Calculated properties

anatase TiO2 co-doped with 2 Ga and 1 Mo on Ti sites per 8 formula units, minimum-energy configuration among those tried, stress σ = 0, SG Cm, ideal anatase axes a ≤ b by PBEsol on r2SCAN+rVV10 geometries (remark: not checked against measurements) -> ⟨Z*aa⟩ of Mo 6.72 e, average Born dynamical charge of Mo along b 6.91 e, average dynamical effective charge of molybdenum in the c direction 7.01 e, ⟨Z*aa⟩ of O -2.91 e, average Born dynamical charge of O along b -2.88 e, average dynamical effective charge of oxygen in the c direction -2.59 e